compound & system & theory & remark & eigenvalue of A(²⁹Si) closest to zero [MHz] & ²⁹Si A-tensor principal component of second-largest magnitude [MHz] & largest-magnitude principal component of A(²⁹Si) [MHz] \\
\hline
silicon & Zn$_{Si}$-In$_{Si}$ associate, charge 0, spin 1/2, about Cs symmetry, nucleus: Si with 4 Si at 2.35 to 2.36 Å, 3.78 Å from the atom with the most spin, mean of 2 alike & HSE06 & the cell is far too small for this state; the isotropic part lacks core polarization & -0.75 & -0.78 & -7.18 \\
4H-silicon carbide & B$_{C}$, 4H polytype, charge +1, spin 1, on the quasi-cubic site of C, about Cs symmetry, nucleus: Si with 4 C at 1.88 to 1.90 Å, 3.21 Å from the atom with the most spin & HSE06 & the ground state is unsure; the isotropic part lacks core polarization & 5.40 & 5.72 & 7.46 \\